Simulation summary

compound & symmetry & method & calculated least direct gap [eV] & density [g/cm³] \\
\hline
CuCrF6 & R-3 & r2SCANh & 1.54 & 4.34 \\